Simulation summary

compound & space group & functional & result \\
\hline
LaN4Sr & No. 5 & r2SCAN & smallest nitrogen–nitrogen separation d_min 1.26 Å; minimum La–N interatomic distance 2.40 Å; minimum Sr–N interatomic distance 2.46 Å \\
MoRh6Zn5 & No. 65 & r2SCAN & minimum Rh–Zn interatomic distance 2.57 Å; minimum Mo–Rh interatomic distance 2.58 Å \\
Mg3Rh2Cu & P4/mmm & r2SCAN & minimum Mg–Rh interatomic distance 2.63 Å; minimum Mg–Cu interatomic distance 2.71 Å \\
C12H17BrO2 & No. 2 & r²SCAN+rVV10 & minimum C–H interatomic distance 1.09 Å; minimum C–O interatomic distance 1.22 Å; minimum C–Br interatomic distance 1.99 Å \\